Computed values

| crystal | system | method | remark | isotropic hyperfine constant a(²⁹Si) [MHz] | ²⁹Si anisotropic HFCC A_aniso (A∥ = A_iso + 2A_aniso) [MHz] |
|---|---|---|---|---|---|
| beta-Si3N4 | Os on the Si site, charge +2, spin 1, about Cs symmetry, nucleus: Si with 4 N at 1.71 to 1.76 Å, 3.02 Å from the atom with the most spin, mean of 2 alike | HSE | the ground state is unsure; the isotropic part lacks core polarization | -4.28 | -1.16 |
| c-Si | Zn substitutional next to a Pt substitutional, charge -1, spin 1/2, about Cs symmetry, nucleus: Si with 3 Si at 2.33 to 2.35 Å and 1 Zn at 2.35 Å, 3.9 Å from the atom with the most spin | HSE | sensitive to the k-mesh; rough, as it's sensitive to the k-mesh; the isotropic part lacks core polarization | -55.4 | -7.76 |